Computed values

Within r²SCAN, Au₂FeZr₆ (space group #189) is found to have a D(EF) of 1.04 per eV per atom.

Ti2Rh2SbAs (space group Pm) was studied in r²SCAN, where its calculated minimum vertical gap between the valence and conduction bands equals 0.96 eV and its calculated band-gap energy (incl. SOC) equals 0.91 eV.

HfN₆Np₃Zr₂ (space group #12) was studied in r²SCAN, where its n(Np 6d) per atom summed over filled states equals 1.8, its centre of gravity of the occupied Np 6d states with respect to the Fermi energy equals -3.68 eV, its n(Np 5f) per atom summed over filled states equals 4.0, its centre of gravity of the occupied Np 5f states with respect to the Fermi energy equals -1.13 eV, its n(Hf 5d) per atom summed over filled states equals 2.2 and its centre of gravity of the occupied Hf 5d states with respect to the Fermi energy equals -4.05 eV.

Within r²SCAN+rVV10, AtH₃LiN (space group #4) is found to have an in-plane electron effective mass of 0.33 m0, a conduction-band density-of-states effective mass of 0.31 m0, an electron effective density of states (Nc) at 300 K of 4.4e+18 cm⁻³, an E_CB2 − E_CB1 of 1.27 eV, an effective mass (holes) of 1.5 m0 and an intralayer hole effective mass of 1.1 m0.

Within r²SCAN, Al₂Bi₃Cs₃ (space group #11) is found to have a r²SCAN energy gap without spin-orbit interaction of 0.84 eV.

Zr3Fe7B2 (space group R-3m) was studied in r²SCAN, where its Drude plasma frequency equals 1.70 eV, its root mean square (RMS) electron velocity on the Fermi surface equals 1.37 ×10⁵ m/s, its ρλ equals 25.9 ×10⁻¹⁶ Ω m², its minimum unscreened plasma frequency equals 1.58 eV, its maximum plasma energy ħω_p equals 1.75 eV and its ρ × λ (best axis) equals 24.6 ×10⁻¹⁶ Ω m².

Within HSE06, Rb2CuBr3 (space group Pnma) is found to have a calculated energy gap of 3.66 eV.

Within r²SCAN, BaGe2F6 (space group C2/c) is found to have a compression modulus of 26 GPa.

Within r²SCAN+rVV10, ClORb₄ (space group #15) is found to have a shortest Rb–O bond length of 2.71 Å and a shortest Rb–Cl bond length of 3.22 Å.

Within r²SCAN+rVV10, ordered KI₀.₂₅Br₀.₇₅ (space group #65) is found to have an atomic volume of 37.0 Å³ per atom.

PdSe₃Sn (space group #12) was studied in r²SCAN+rVV10 shifted to the HSE06 gap, where its long-wavelength index of refraction equals 3.04, its clamped-ion dielectric permittivity ε(∞) equals 9.23, its index of refraction at 589 nm equals 3.80, its static electronic birefringence equals 0.454, its Δn(589 nm) equals 0.829 and its direct-transition absorption onset at α = 1 × 10⁴ cm⁻¹ equals 1.84 eV.

NbNi₂Si₂ (space group #139) was studied in r²SCAN, where its atomic volume equals 12.8 Å³ per atom.

Within r²SCAN+rVV10, Ag₃Br₄Na (space group #121) is found to have an abs(CQ) for Br of 78.8 MHz and a highest pure quadrupole resonance frequency of bromine of 39.5 MHz.

Within r²SCAN, CrH₆LiNa₂ (space group #225) is found to have a zz component of the H electric-field-gradient tensor in its principal axis system of 0.86 ×10²¹ V/m², a hydrogen electric field gradient (EFG) asymmetry parameter of 0.00, an abs(CQ) for H of 0.059 MHz and a highest pure quadrupole resonance frequency of hydrogen of 0.044 MHz.

Within r²SCAN, AuHK₂O (space group #11) is found to have an atomic volume of 23.1 Å³ per atom.

Cl₁₈KLaNb₆ (space group #146) was studied in r²SCAN+rVV10, where its Bader volume averaged over K sites equals 22.5 Å^3, its Bader volume averaged over La sites equals 20.8 Å^3, its Bader volume averaged over Nb sites equals 13.7 Å^3 and its Bader volume averaged over Cl sites equals 27.7 Å^3.

Within r²SCAN, K4BaF6 (space group R-3c) is found to have an electron band mass of 0.58 m0.

Within r²SCAN+rVV10, Sr5TeSe4 (space group I4/m) is found to have a stiffness matrix element C16 of 11.6 GPa.

Within r²SCAN shifted to the HSE06 gap, HfO₆Pb₂Ti (space group #107) is found to have an ordinary-ray index of refraction at a wavelength of 589 nm of 2.48 and a n (E ∥ c, λ = 589 nm) of 2.46.

FeLi₃O₄ (space group #13) was studied in HSE06, where its magnitude of the largest Fe magnetic moment within atomic spheres equals 2.57 μB.

Within r²SCAN+rVV10, CsGePuSe₃ (space group #11) is found to have a saturation magnetization of 0.29 T.

osmium tetrachloride (space group #65) was studied in r²SCAN+rVV10 (remark: elastically unstable), where its stiffness matrix element C11 equals 33.0 GPa, its stiffness matrix element C12 equals 12.7 GPa, its stiffness matrix element C13 equals 8.4 GPa, its stiffness matrix element C22 equals 21.3 GPa, its stiffness matrix element C23 equals 13.4 GPa and its stiffness matrix element C33 equals 112 GPa.

NpSn2S4 (space group Cmmm) was studied in HSE06, where its calculated energy gap equals 0.48 eV.

HgMg₂S₄Zn (space group #121) was studied in r²SCAN, where its Bader volume averaged over Mg sites equals 6.3 Å^3, its Bader volume averaged over Hg sites equals 25.1 Å^3, its Bader volume averaged over Zn sites equals 13.4 Å^3 and its Bader volume averaged over S sites equals 32.4 Å^3.